| crystal | space group | system | method | result |
|---|---|---|---|---|
| rhombohedral HfV2O7 (hafnium pyrovanadate) | R-3, No. 148 | - | r2SCAN+U+rVV10 | min. optical phonon freq. 29 cm^-1; highest Γ-point phonon frequency including LO–TO splitting 1063 cm^-1; width of the range with a negative dielectric constant within the 770–1250 cm⁻¹ window 189 cm^-1 |
| Sr4Dy4AgCu2AuTe6Se6 | Pm | - | r2SCAN+rVV10 | signed distance to the hull of all other phases (positive above) 10 meV per atom |
| orthorhombic Li3Sc2Ni2Zn3Sb5 | Imm2, No. 44 | - | DFT (r2SCAN) | formation energy per atom -0.62 eV/atom |
| monoclinic CsMn4O8 (cesium manganese oxide) | Cm, No. 8 | - | hybrid DFT (HSE06) | calculated electronic band gap 2.08 eV |
| CoTiN2 | C2/m | - | DFT (r2SCAN) | shear modulus of elasticity 137 GPa; modulus of elasticity in tension 346 GPa |
| antiperovskite La3InO | Pm-3m | (221) surface | DFT (r2SCAN) | surface energy 1.04 J m⁻² |
| cyclodecasulfur (sulfur) | C2/c, No. 15 | - | HSE06+D3 | magnetization M 0.00 μ_B/atom |
| Zn4BiSb7 | P21 | - | r2SCAN+rVV10 | magnetization M 0.00 μ_B/atom |